DFT results

Within GLLB-SC, rhombohedral SrBaNI [R3m] (remark: doubtful) is found to have a harmonic mean of the directional hole effective masses of 8.823 m₀.